Calculated properties

* antimony(III) phosphate in Fddd, #70: DFT (r2SCAN) net moment 0.00 μB per atom